crystal; symmetry; method; result
HfMgO₆Y₂; No. 146; r2SCAN shifted to the HSE06 gap; "n(0) 1.92; electronic part of the relative permittivity (εel) 3.71; real part of the complex refractive index at 589 nm 1.95; static electronic birefringence 0.043; birefringence value (Δn) at λ = 589 nm 0.046; reciprocal dispersive power 47"
Mg2FeWO6; P21/c; r2SCAN+U; "Néel temperature TN 14 K; molecular-field ordering temperature 19 K; Curie–Weiss temperature -24 K; energy width of the spin-wave spectrum 2.8 meV; max. magnon speed 1.8 km s⁻¹; spin-wave velocity along the slowest direction 1.4 km s⁻¹"